DFT results

OTi₃Zn₂ [P4₁32, no. 213], (111)-oriented surface by r²SCAN → E_surf 2.0 J/m2
Sc6TeSe5 [C2/m] by r²SCAN → magnetization M 0.0 Bohr magnetons per atom
Cd₂GeP₄Si [I4̄, no. 82], Nᵢ center by the study of a defect (r2SCAN, against HSE06's band edges) → mid-gap defect formation energy in the most favourable chemical-potential limit 3.02 eV, interstitial E_f at EF = Eg/2 (elemental chemical potential) 1.19 eV
NbNi [R-3m] by r²SCAN → bulk modulus 208 GPa
OZnZr₃ [Cmcm, no. 63], (131)-oriented surface by LDA → E_surf 2.0 J/m2
HfNTi [Cmmm, no. 65], Vac_N⁰ center, N-rich growth conditions by r²SCAN → E_form 4.0 eV
Mg2Rh3Zn [Cmmm] by r²SCAN → cell volume per atom 14 Å³/atom
MoPd3 [R-3m] by r2SCAN+rVV10 → cell volume per atom 15 Å³/atom